Computed values

1. γ-MoC (space group P-6m2): r²SCAN resistivity times mean free path, ρλ (along c) 20.10 10⁻¹⁶ Ω m²
2. Nb3HfN4 (space group P-6m2), at the lattice parameters of HfZr3N4: GGA-PBEsol (remark: doubtful) resistivity from phonons at 300 K (in the basal plane) 52.03 μΩ cm, resistivity from phonons at 300 K (along c) 221.5 μΩ cm, electron-phonon coupling constant λ 0.679, electrons' mean free path at 300 K 3.465 nm